Simulation summary

Task: estimate the mBEEF result for At5 K4 Na1 (R-3m, #166).
Answer: hole eff. mass (directional harmonic avg.) 2.065 m0

Task: estimate the PBEsol result for La1 Mo1 N3 (P2₁/m, #11) (remark: doubtful).
Answer: hole eff. mass (directional harmonic avg.) 1.402 m0

Task: estimate the r2SCAN+D3(BJ)-ATM result for Ca1 Cl1 O1 (C2/m, #12) (remark: doubtful).
Answer: hole eff. mass (directional harmonic avg.) 2.446 m0

Task: estimate the vdW-DF3-opt1 result for a sheet of ZrS2 (R-3m) (3 layers).
Answer: hole eff. mass (directional harmonic avg.) 0.256 m0

Task: estimate the r²SCAN result for B4As3P (P-43m).
Answer: hole eff. mass (directional harmonic avg.) 0.237 m0, G_VRH 145.3 GPa, polycrystalline Young's modulus (Hill) 329.0 GPa, highest phonon frequency at q = 0 for the cell used in the calculation 758.6 cm⁻¹, ΔH_mix relative to BP (F-43m) and BAs (F-43m) 11.49 meV/atom and νH 0.133

Task: estimate the r²SCAN result for Ca1 Cl4 Zn1 (I4₁/a, #88) (remark: doubtful).
Answer: hole eff. mass (directional harmonic avg.) 1.611 m0

Q: What does PBEsol give for Li6S2Se (I4/mmm)?
A: The hole eff. mass (directional harmonic avg.) is 0.699 m0, the G_VRH is 30.46 GPa, the polycrystalline Young's modulus (Hill) is 72.90 GPa, the second-order elastic constant C11 is 81.05 GPa and the second-order elastic constant C12 is 18.21 GPa.

Task: estimate the N12 result for Cu2 Hf1 S4 Tl2 (C2/m, #12) (remark: doubtful).
Answer: hole eff. mass (directional harmonic avg.) 0.999 m0

Task: estimate the TASK result for Rb5Cl4I (I4/mmm).
Answer: hole eff. mass (directional harmonic avg.) 1.325 m0

Q: What does HLE17 give for Mo2 S3 Te1 (C2/m, #12)?
A: The hole eff. mass (directional harmonic avg.) is 1.287 m0.

Q: What does HSE06 give for Pb6 S5 Se1 (P-62m, #189)?
A: The hole eff. mass (directional harmonic avg.) is 0.083 m0.

Task: estimate the EV93 result for B1 Se1 (P-3m1, #164).
Answer: hole eff. mass (directional harmonic avg.) 0.679 m0